compound	case	method	remark	result
Nb$_2$O$_5$ in non-crystalline form	one H2 molecule, energetically preferred site in one glass model, centered 2.46 Å from the nearest atom of the unperturbed network, closest approach H–Nb at 2.46 Å	r2SCAN+rVV10	not checked against measurements; a learned potential made the glass	solution energy E$_{sol}$ (gas-phase reference, negative = bound) -0.17 eV; change in zero-point energy on dissolution 0.12 eV
amorphous InZnO_x (In/Zn = 1/3)	Zn atom (bonded to 4 O; 2.26 Å from the defect) at interstitial H (charge -1; as a hydroxyl; nearest metals Zn at 2.2 Å, Zn at 2.3 Å, In at 2.5 Å, In at 2.6 Å and In at 2.6 Å)	r2SCAN	such values missed their lab check; a learned potential made the glass; it may ionize in a larger cell; metals trap two of the electrons, and in HSE06 such forms are almost never as stable as charge +1; includes a lasting rearrangement of the glass	⁶⁷Zn quadrupolar coupling constant C_Q 9.3 MHz; η$_Q$ 0.79